First-principles data

r2SCAN+rVV10 run on Ba3BAsS7 (Pnma) finished: electron m* (∥ b) = 0.38 m₀, electron effective mass along the c axis = 1.4 m₀, a-axis electron effective mass = 2.7 m₀
r²SCAN run on SnMnCuS4 (Imma) finished: (ρλ)_max (worst transport axis) = 63.3 ×10⁻¹⁶ Ω m², spin polarization of the current = 100 %
r²SCAN run on Ni2YLa2 (P4/mbm) finished: average QTAIM atomic volume of La = 24.8 Å^3, average QTAIM atomic volume of Y = 23.3 Å^3, average QTAIM atomic volume of Ni = 23.5 Å^3
r²SCAN run on MgNb4Ir5 (P4/mmm) finished: interband ε_2 averaged over 800–2500 nm = 23
r²SCAN run on Pt12AgIn3 (P4/mmm) finished: imaginary dielectric function ε_2 (interband only) at 3 eV = 13, imaginary dielectric function ε_2 (interband only) at 5 eV = 5.8
r²SCAN run on CuSb3(PO4)6 (R3) finished: VBM offset between the two spin channels = 0.09 eV, opposite-spin conduction band edge above the CBM = 2.08 eV
r2SCAN+rVV10 run on Ti8BaS16 (P-3m1) finished: color coordinate L* = 67, a* (CIELAB colour) = -6, CIE 1976 b* coordinate = 18, chroma in the CIE L*a*b* colour space = 19
r2SCAN shifted to the HSE06 gap run on cuspidine-type Ga2Nd4O9 finished: n(0) = 1.87, electronic contribution to the dielectric constant = 3.52, real refractive index (589 nm) = 1.91, birefringence Δn at long wavelengths = 0.017, birefringence at 589 nm = 0.018, Abbe coefficient = 41
r2SCAN shifted to the HSE06 gap run on Y2CeLi3S6 (C2/m) finished: n(0) = 2.15, electronic contribution to the dielectric constant = 4.60, real refractive index (589 nm) = 2.21, birefringence Δn at long wavelengths = 0.081, birefringence at 589 nm = 0.094, direct optical absorption onset E_onset at 1 μm⁻¹ = 2.94 eV
r²SCAN run on Li3Ho3ZrS8 (R-3m) finished: shortest Zr–S bond length = 2.58 Å, shortest Ho–S bond length = 2.70 Å, shortest Li–S bond length = 2.70 Å
r²SCAN run on Ru2Y (Fd-3m) finished: color coordinate L* = 88, a* (CIELAB colour) = 1, CIE 1976 b* coordinate = 1, chroma in the CIE L*a*b* colour space = 2
HSE06 run on YbLi2GeOS3 (Cm) finished: calculated bandgap energy = 2.38 eV